1. CoFe$_{2}$Ni$_{5}$ (P2/m): mBEEF (remark: doubtful: it includes the strain energy of another functional's geometry) formation energy referenced to the P2/m phases of Co$_{3}$Ni$_{5}$ and Fe$_{3}$Ni$_{5}$ -36.90 meV per atom